{"compound": "corundum (alumina)", "system": "As substitutional on Al (As_{Al}), charge -1, spin 1/2, about C3 symmetry, nucleus: O with 3 Al at 1.82 to 1.92 Å and 1 As at 1.98 Å, 1.98 Å from the atom with the most spin, mean of 3 alike", "method": "HSE06", "smallest-magnitude principal value of the ¹⁷O hyperfine tensor [MHz]": -6.45, "¹⁷O A-tensor eigenvalue of intermediate magnitude [MHz]": 7.33, "¹⁷O principal hyperfine coupling constant (largest in magnitude) [MHz]": 9.36, "core-polarization contribution to the ¹⁷O isotropic hyperfine coupling constant [MHz]": 2.46}
{"compound": "monoclinic hafnium oxide", "system": "Fe substitutional on Hf (Fe_{Hf}), charge +2, spin 3, about C1 symmetry, nucleus: O with 1 Fe at 1.85 Å and 2 Hf at 2.10 Å, 1.85 Å from the atom with the most spin", "method": "HSE06", "remark": "a lower, rearranged state exists", "smallest-magnitude principal value of the ¹⁷O hyperfine tensor [MHz]": -2.76, "¹⁷O A-tensor eigenvalue of intermediate magnitude [MHz]": 4.32, "¹⁷O principal hyperfine coupling constant (largest in magnitude) [MHz]": -8.47, "core-polarization contribution to the ¹⁷O isotropic hyperfine coupling constant [MHz]": -0.35}
{"compound": "alpha-quartz silica", "system": "Si self-interstitial (Si_{i}), charge +1, spin 1/2, about C1 symmetry, nucleus: O with 2 Si at 1.61 to 1.63 Å, part of the defect, 5.36 Å from the atom with the most spin", "method": "HSE06", "remark": "the state is in doubt", "smallest-magnitude principal value of the ¹⁷O hyperfine tensor [MHz]": -0.01, "¹⁷O A-tensor eigenvalue of intermediate magnitude [MHz]": -0.08, "¹⁷O principal hyperfine coupling constant (largest in magnitude) [MHz]": -0.37, "core-polarization contribution to the ¹⁷O isotropic hyperfine coupling constant [MHz]": 0.06}
{"compound": "rutile GeO2", "space_group": "P42/mnm", "system": "vacancy of Ge, charge 0, spin 1, about Cs symmetry, nucleus: O with 2 Ge at 1.73 to 1.77 Å, 2.49 Å from the atom with the most spin", "method": "HSE06", "remark": "a lower, rearranged state exists; the state is in doubt; the ground state is unsure", "smallest-magnitude principal value of the ¹⁷O hyperfine tensor [MHz]": -2.05, "¹⁷O A-tensor eigenvalue of intermediate magnitude [MHz]": 3.33, "¹⁷O principal hyperfine coupling constant (largest in magnitude) [MHz]": 4.13, "core-polarization contribution to the ¹⁷O isotropic hyperfine coupling constant [MHz]": 1.61}
{"compound": "wurtzite ZnO", "space_group": "P63mc", "system": "As on O's site, charge +1, spin 1, about C1 symmetry, nucleus: O with 4 Zn at 1.94 to 1.99 Å, 3.3 Å from the atom with the most spin", "method": "HSE06", "smallest-magnitude principal value of the ¹⁷O hyperfine tensor [MHz]": -7.24, "¹⁷O A-tensor eigenvalue of intermediate magnitude [MHz]": -7.33, "¹⁷O principal hyperfine coupling constant (largest in magnitude) [MHz]": -22.6, "core-polarization contribution to the ¹⁷O isotropic hyperfine coupling constant [MHz]": 4.22}
{"compound": "IGZO", "space_group": "P2/m", "system": "O-Sn pair (O_{i}–Sn_{Ga}), Ga and Zn ordered in rows, charge 0, spin 1/2, about C1 symmetry, nucleus: O with 1 Ga at 1.84 Å, 2 Zn at 2.14 to 2.15 Å and 1 In at 2.38 Å, with the most spin", "method": "HSE06", "remark": "this charge is never the stable one", "smallest-magnitude principal value of the ¹⁷O hyperfine tensor [MHz]": 13.3, "¹⁷O A-tensor eigenvalue of intermediate magnitude [MHz]": 13.5, "¹⁷O principal hyperfine coupling constant (largest in magnitude) [MHz]": -248, "core-polarization contribution to the ¹⁷O isotropic hyperfine coupling constant [MHz]": 75.6}
{"compound": "ordered Hf0.5Zr0.5O2", "space_group": "Pc", "system": "Ge substitutional on Hf (Ge_{Hf}), polar orthorhombic phase, Hf and Zr in alternate (001) planes, charge +1, spin 1/2, about C1 symmetry, nucleus: O with 2 Hf at 2.01 to 2.24 Å and 1 Zr at 2.15 Å, 2.76 Å from the atom with the most spin", "method": "HSE06", "smallest-magnitude principal value of the ¹⁷O hyperfine tensor [MHz]": -0.34, "¹⁷O A-tensor eigenvalue of intermediate magnitude [MHz]": -0.51, "¹⁷O principal hyperfine coupling constant (largest in magnitude) [MHz]": -22.9, "core-polarization contribution to the ¹⁷O isotropic hyperfine coupling constant [MHz]": 6.22}
{"compound": "anatase (titanium dioxide)", "system": "Ge substitutional on Ti (Ge_{Ti}), charge +1, spin 1/2, about Cs symmetry, nucleus: O with 1 Ge at 1.88 Å and 2 Ti at 1.93 to 2.04 Å, 2.64 Å from the atom with the most spin, mean of 2 alike", "method": "HSE06", "smallest-magnitude principal value of the ¹⁷O hyperfine tensor [MHz]": -0.54, "¹⁷O A-tensor eigenvalue of intermediate magnitude [MHz]": -0.69, "¹⁷O principal hyperfine coupling constant (largest in magnitude) [MHz]": -20.9, "core-polarization contribution to the ¹⁷O isotropic hyperfine coupling constant [MHz]": 5.42}
{"compound": "cubic Y2O3", "space_group": "Ia-3", "system": "vacancy of O next to a vacancy of O, charge +1, spin 1/2, about C2 symmetry, nucleus: O with 4 Y at 2.23 to 2.34 Å, 4.68 Å from the atom with the most spin, mean of 2 alike", "method": "HSE06", "smallest-magnitude principal value of the ¹⁷O hyperfine tensor [MHz]": 3.77, "¹⁷O A-tensor eigenvalue of intermediate magnitude [MHz]": 3.82, "¹⁷O principal hyperfine coupling constant (largest in magnitude) [MHz]": 5.97, "core-polarization contribution to the ¹⁷O isotropic hyperfine coupling constant [MHz]": -0.64}
{"compound": "beta-Ga2O3", "space_group": "C2/m", "system": "interstitial N, charge 0, spin 1/2, about C1 symmetry, nucleus: O with 3 Ga at 1.83 to 1.95 Å, 2.74 Å from the atom with the most spin", "method": "HSE06", "smallest-magnitude principal value of the ¹⁷O hyperfine tensor [MHz]": -6.12, "¹⁷O A-tensor eigenvalue of intermediate magnitude [MHz]": -6.24, "¹⁷O principal hyperfine coupling constant (largest in magnitude) [MHz]": -12.7, "core-polarization contribution to the ¹⁷O isotropic hyperfine coupling constant [MHz]": 1.35}
{"compound": "bixbyite indium oxide", "space_group": "Ia-3", "system": "vacancy-Zn pair (V_{In}–Zn_{In}), charge -1, spin 1/2, on the In site with 6 O at a mean 2.18 Å and the In site with 6 O at a mean 2.19 Å, about C1 symmetry, nucleus: O with 1 O at 1.31 Å and 1 In at 2.47 Å, with the most spin", "method": "HSE06", "smallest-magnitude principal value of the ¹⁷O hyperfine tensor [MHz]": 41.9, "¹⁷O A-tensor eigenvalue of intermediate magnitude [MHz]": 46.7, "¹⁷O principal hyperfine coupling constant (largest in magnitude) [MHz]": -240, "core-polarization contribution to the ¹⁷O isotropic hyperfine coupling constant [MHz]": 79.4}
{"compound": "m-zirconia", "system": "Zr-site vacancy (V_{Zr}), charge -3, spin 1/2, about C1 symmetry, nucleus: O with 2 Zr at 1.92 to 1.96 Å, 2.86 Å from the atom with the most spin", "method": "HSE06", "remark": "this charge is never the stable one", "smallest-magnitude principal value of the ¹⁷O hyperfine tensor [MHz]": -1.24, "¹⁷O A-tensor eigenvalue of intermediate magnitude [MHz]": -1.75, "¹⁷O principal hyperfine coupling constant (largest in magnitude) [MHz]": -8.98, "core-polarization contribution to the ¹⁷O isotropic hyperfine coupling constant [MHz]": 1.73}
{"compound": "sinoite (disilicon dinitride oxide)", "system": "vacancy-C pair (V_{O}–C_{N}), charge +2, spin 1/2, about C1 symmetry, nucleus: O with 2 Si at 1.61 to 1.63 Å, 2.77 Å from the atom with the most spin", "method": "HSE06", "smallest-magnitude principal value of the ¹⁷O hyperfine tensor [MHz]": -15.5, "¹⁷O A-tensor eigenvalue of intermediate magnitude [MHz]": -15.6, "¹⁷O principal hyperfine coupling constant (largest in magnitude) [MHz]": -25.4, "core-polarization contribution to the ¹⁷O isotropic hyperfine coupling constant [MHz]": 2.19}
{"compound": "rutile SnO2", "space_group": "P42/mnm", "system": "interstitial O, charge +1, spin 1/2, about C1 symmetry, nucleus: O with 1 O at 1.31 Å and 2 Sn at 2.09 to 2.34 Å, part of the defect and with the most spin, mean of 2 alike", "method": "HSE06", "smallest-magnitude principal value of the ¹⁷O hyperfine tensor [MHz]": 39.0, "¹⁷O A-tensor eigenvalue of intermediate magnitude [MHz]": 43.0, "¹⁷O principal hyperfine coupling constant (largest in magnitude) [MHz]": -212, "core-polarization contribution to the ¹⁷O isotropic hyperfine coupling constant [MHz]": 69.2}
{"compound": "zircon-type hafnium silicate", "system": "oxygen divacancy (V_{O}–V_{O}), charge -1, spin 1/2, about C1 symmetry, nucleus: O with 1 Si at 1.62 Å and 2 Hf at 2.23 to 2.27 Å, 2.27 Å from the atom with the most spin", "method": "HSE06", "remark": "this charge is never the stable one", "smallest-magnitude principal value of the ¹⁷O hyperfine tensor [MHz]": -18.2, "¹⁷O A-tensor eigenvalue of intermediate magnitude [MHz]": -18.6, "¹⁷O principal hyperfine coupling constant (largest in magnitude) [MHz]": -23.2, "core-polarization contribution to the ¹⁷O isotropic hyperfine coupling constant [MHz]": 0.69}